First-principles data

formula, case, method, remark, ΔEV on doping (host-core aligned) [eV], retained spectral weight at the valence band maximum (VBM) [%], Br contribution to the valence band maximum [%], host-core-aligned shift of the conduction band minimum (CBM) with doping [eV], Bloch character retained by the conduction band edge [%], percentage contribution of bromine to the conduction band minimum (CBM) [%]
Br_S-doped cubic ZnS (F-43m) at 3.12% S-site occupancy (8.0×10^20 cm^-3), "periodic neutral impurities, r2SCAN lattice of the undoped host, spin-orbit coupling neglected", TASK on r2SCAN geometries, not checked against measurements, -0.055, 97, 0.9, -0.110, 98, 1.0